First-principles data

At the DFT (r2SCAN) level, O substituting for N (site 3 of 4) in Sc4In3N7 (C2/m) (1 in 14) shows a substitution energy of -2.28 eV.
According to DFT-LDA, a 2D slab of CrSBr (Pmmn, #59) (layer number N = 1) has a formation energy of -0.95 eV per atom.
According to DFT (PBE), La₂Pd₃PtGa₃Al₃ (P3m1, #156) (remark: doubtful: it includes the strain energy of another functional's geometry) has an energy of mixing from La2Pd4Ga3Al3 and La2Pt4Ga3Al3 in the P6/mmm structure of -3.401 meV/atom.
At the rSCAN level, a sheet of YCl3 (C2/m) (1 layer) shows a hole mass (harmonic mean over directions) of 2.925 m_e.
At the DFT (PBEsol) level, bismuth replacing magnesium (site 2 of 2) in Mg₂GeSiO₆ (R3, #146) (on 1 of 8 sublattice sites) shows a lattice constant a of 4.957 Å, a lattice constant c of 13.88 Å, a mean distance from the doped site to its 6 nearest neighbours of 2.324 Å and a change in volume per atom of 5.924 %.
According to DFT-LDA, a 2D slab of SnGeBi₄Te₈ (Cm, #8) (layer number N = 1) (remark: doubtful) has an electron affinity of 5.13 eV.
At the rSCAN level, boron replacing nitrogen (site 1 of 2) in Hf₄CN₃ (R3̄m, #166) (dopant: B, 16.7%) shows a density of states within about 0.4 eV of the Fermi level of 0.261 states/eV per atom.
According to SevenNet-l3i5 (machine-learned potential), In₂Te₅ (I4/m, #87) has a formation energy of -0.23 eV per atom. As measured, In2Te5 (phase not stated) has a formation enthalpy of -191.7 kJ/mol.
At the rVV10 level, a sheet of Sn2S2SeTe (Cm) (1 layer) (remark: doubtful) shows a work function of 5.75 eV.
At the DFT (PBE) level, TaSiC₂ (112̄0) (P6₃mc, #186) (film thickness 6.4 Å) shows a mean distance to the nearest neighbour of 1.906 Å, a distance between the film's outermost nuclei of 5.007 Å and a shortest distance between two atoms of 1.806 Å.
According to DFT (PBE), MoRu₃ (0001) (P6₃/mmc, #194) (film thickness 8.6 Å) has a density of states within about 0.2 eV of the Fermi level of 1.044 states/eV per atom.
According to DFT (r2SCAN), germanium replacing bismuth (site 2 of 2) in Ga₄Bi₃Sb (I4mm, #107) (on 1 of 12 sublattice sites) (remark: doubtful) has a density of states within about 0.4 eV of the Fermi level of 0.314 states/eV per atom.
At the rSCAN level, MgAl₂ (0001) (P3̄m1, #164) (film thickness 21.5 Å) shows a density of states within about 0.2 eV of the Fermi level of 0.412 states/eV per atom.
At the DFT (r2SCAN) level, NbZrN₂ (P6̄m2, #187) (remark: doubtful: it includes the strain energy of another functional's geometry) shows a formation energy of -1.57 eV per atom.
According to DFT (PBEsol), VW (010) (Cmmm, #65) (film thickness 6.6 Å) has a mean distance to the nearest neighbour of 2.614 Å, a distance between the film's outermost nuclei of 4.359 Å and a shortest distance between two atoms of 2.600 Å.
At the GW (G0W0@PBE) level, S (P3₁21, #152) shows a computed band gap of 3.09 eV. Experimentally, S (orthorhombic, Fddd) has a band gap of 2.6 eV.